Computed values

Tl5I4Cl in I4 by r2SCAN+rVV10 shifted to the HSE06 gap → n∞ 2.35, ε_inf 5.52, refractive index at a wavelength of 589 nm 2.53, double refraction at long wavelengths 0.003, birefringence at 589 nm 0.005, absorption threshold for vertical transitions at α = 1 μm⁻¹ 2.75 eV
EuBrCl in Pnma by r2SCAN+rVV10 shifted to the HSE06 gap → n∞ 1.91, ε_inf 3.63, refractive index at a wavelength of 589 nm 1.95, double refraction at long wavelengths 0.012, birefringence at 589 nm 0.015, Vd 27
Ag2MgSnSe4 in I-42m by r2SCAN+rVV10 shifted to the HSE06 gap → n∞ 2.66, ε_inf 7.05, refractive index at a wavelength of 589 nm 2.86, double refraction at long wavelengths 0.092, birefringence at 589 nm 0.275, absorption threshold for vertical transitions at α = 1 μm⁻¹ 1.04 eV
Na5CoO2S in P4/mmm by r2SCAN shifted to the HSE06 gap → n∞ 1.81, ε_inf 3.28, refractive index at a wavelength of 589 nm 1.90, double refraction at long wavelengths 0.093, birefringence at 589 nm 0.164, Vd 8.4